Simulation summary

Compound & Symmetry & Method & Remark & Net moment [μB/atom] \\
\hline
Co$_2$Au$_2$O$_5$ & P$\bar{1}$ & r2SCAN+U & - & 0.00 \\
Y$_3$WN$_5$ & P3$_1$21 & r2SCAN & - & 0.00 \\
Zn$_3$ScN$_3$ & P6$_3$/mcm & r2SCAN & - & 0.00 \\
Na$_3$Li$_2$Fe$_3$Zr$_2$Ti$_2$O$_{15}$ & P3 & r2SCAN & - & 0.00 \\
Pd$_2$HfTaSe$_6$ & P2/m & r2SCAN+rVV10 & - & 0.00 \\
Cu$_3$Nb$_2$N$_3$S & Cmcm & r2SCAN+rVV10 & - & 0.00 \\
BiPtS$_3$ & Pnma & r2SCAN+rVV10 & - & 0.00 \\
RuSF2 & P21 & r2SCAN+rVV10 & the magnetic order is undecided & 0.25 \\